removal of H2O from gaseous ZnCl2(OH2) to leave ZnCl2
functional: B2GP-PLYP-D3(BJ)//ωB97X-D3(BJ)
remark: not checked against measurements
bond strength (BDE, 0 K): 0.54 eV

removal of one hydrogen atom from an isolated TeH(NCO) molecule to leave Te(NCO)
functional: PBE0-D3(BJ)//ωB97X-D3(BJ)
remark: not checked against measurements
bond strength (BDE, 0 K): 2.50 eV

gas-phase dissociation SiH(OMe)3 → SiH(OMe)2 + OCH3
functional: ωB97M-V//ωB97X-D3(BJ)
remark: not checked against measurements
bond strength (BDE, 0 K): 5.22 eV

the gas-phase dissociation WOF4(OMe2) → WOF3(OMe2) + F
functional: B2GP-PLYP-D3(BJ)//ωB97X-D3(BJ)
remark: not checked against measurements
bond strength (BDE, 0 K): 5.19 eV

gas-phase dissociation InMe(nBu) → In(nBu) + CH3
functional: r2SCAN-D4//ωB97X-D3(BJ)
remark: not checked against measurements
bond strength (BDE, 0 K): 1.14 eV

gas-phase dissociation MoMeCl4 → MoCl4 + CH3
functional: B2GP-PLYP-D3(BJ)//ωB97X-D3(BJ)
remark: not checked against measurements
bond strength (BDE, 0 K): 1.08 eV

removal of CH2 from gaseous CF3CH2 to leave CF3, parent molecule: 2,2,2-trifluoroethyl radical
functional: B2GP-PLYP-D3(BJ)//ωB97X-D3(BJ)
remark: not checked against measurements
bond strength (BDE, 0 K): 4.51 eV

gas-phase dissociation IrMe(CO)3 → IrMe(CO)2 + CO
functional: r2SCAN-D4//ωB97X-D3(BJ)
remark: not checked against measurements
bond strength (BDE, 0 K): 2.01 eV